When SrLaO(OH)Se (space group R-3m, rhombohedral) is calculated with G0W0 with spin-orbit coupling, the theoretical bandgap is 3.77 eV.
We ran r²SCAN on a Ti2GeSi3(10-1) slab (space group C2, monoclinic) and found that its γ_surf is 1.81 J m-2.
When Ni2PdGa3 (space group Cmmm, orthorhombic) is calculated with r²SCAN, the theoretical bandgap is 0.00 eV.
We ran r²SCAN on KBaScSiO5 (space group P63/mmc, hexagonal) and found that its ρ_calc is 4.04 g/cm³, its ΔE vs. competing phases is 46 meV per atom and its cohesive energy is 6.01 eV/atom.
When SrTiN2 (space group P4/nmm, tetragonal) is calculated with r²SCAN, the ρ_calc is 4.68 g/cm³ and the cohesive energy is 5.62 eV/atom.
When GePSe (space group Pnna) is calculated with r2SCAN+rVV10, the bulk modulus K is 27 GPa.
We ran r²SCAN on N at an interstitial site in Zr25Pd3Ge12 (space group I4/mcm, tetragonal) and found that its E_bind (single N interstitial) is 2.05 eV, its ΔV on adding one N atom is 13.1 Å3 and its Δμ_tot of the cell upon incorporation of a single N atom is -1.69 Bohr magnetons.
We ran GGA-PBEsol on Cu16CdGa15Se16S15At (space group P1, triclinic) and found that its ρ_calc is 5.28 g/cm³ and its ΔE vs. competing phases is 28 meV per atom.
When a K4Sc14S21(001) slab (space group C2/m, monoclinic) is calculated with r²SCAN, the γ_surf is 0.30 J m-2.
We ran r2SCAN+rVV10 on ZrTi2C3 (space group P-3m1, trigonal) and found that its average volume per atom is 11.1 Å3/atom.
We ran r²SCAN on a V3Ni(221) slab (space group Pm-3n, cubic) and found that its γ_surf is 2.88 J m-2.
When MnVO4 (space group C2/c) is calculated with r2SCAN+U, the net magnetic moment μ is 0.00 Bohr magnetons per atom.
We ran r²SCAN on a neutral O vacancy in Sc6IrO12 (space group R-3) and found that its ΔM_tot per vacancy is 1.93 Bohr magnetons.
When the (010) surface of W17Mo3S38 (space group Imm2) (slab: large) is calculated with the study of adsorption in HSE06+D4 (starting from r2SCAN+rVV10's structures), the E_ads of CO (HSE06+D4) is -1.46 eV.
We ran r²SCAN on a Zr5Pd6Sn9(0001) slab (space group R3m, rhombohedral) and found that its adsorption energy of CO calculated with the r²SCAN functional is -0.27 eV.
When Ti9C6Bi2 (space group C2/m, monoclinic) is calculated with r²SCAN, the heat of formation is -0.82 eV/atom.
We ran GGA-PBEsol on Zr14O3N13 (space group Pm) and found that its net magnetic moment μ is 0.00 Bohr magnetons per atom.
When a TlNdSe2(0001) slab (space group R-3m, rhombohedral) is calculated with HSE06, as a correction to r2SCAN+rVV10 (remark: 4f levels left out), the HSE06 ionization potential is 3.94 eV and the HSE06 electron affinity of the most stable surface is 2.48 eV.
When the (001) surface of BaSc3InN2 (space group P4/nmm) is calculated with r²SCAN, the γ_surf is 0.21 J m-2.
We ran HSEsol on HgInGaSnP4 (space group I-4, tetragonal) and found that its net magnetic moment μ is 0.00 Bohr magnetons per atom.
We ran r2SCAN+rVV10 on a Ba2O(11-22) slab (space group P-3m1, trigonal) (remark: perhaps lowered by a distortion) and found that its γ_surf is 0.28 J m-2.
When Ta2Co2GaSb (space group P-4m2, tetragonal) is calculated with r2SCAN+rVV10, the net magnetic moment μ is 0.00 Bohr magnetons per atom.
When SrLaScIrSiO3 (space group P4/nmm) is calculated with r²SCAN, the heat of formation is -2.72 eV/atom.
When Mg4Rh7As6 (space group Im-3m) is calculated with revTPSS, the ρ_calc is 8.05 g/cm³ and the N(EF) is 0.36 per eV per atom.